Simulation summary

1. CuHfZn (11-20) surface (P-6m2, #187), 6.4 Å slab: r2SCAN+SOC surface energy 2.0 J/m2
2. Cu2NiSn4 (C2/m, #12): PBEsol volume 19 Å³/atom
3. AuBaSn (P-6m2, #187): PBEsol volume 29 Å³/atom
4. Nb3Si2 (101) surface (P4/mbm, #127), 6.2 Å slab: PBEsol work function 3.9 eV
5. F6RuTl (11-20) surface (R-3m, #166), 7.7 Å slab: r2SCAN electron affinity 6.7 eV
6. Ba3Cu2Pd2 (010) surface (C2/m, #12), 4.4 Å slab: r2SCAN calculated band gap 0.0 eV
7. CoInIrSc (110) surface (F-43m, #216), 8.9 Å slab: OFR2 density of states within about 0.2 eV of the Fermi level 0.777 states/eV per atom
8. BCuHg2Se4 (C2, #5): vdW-DF-cx calculated band gap 0.0 eV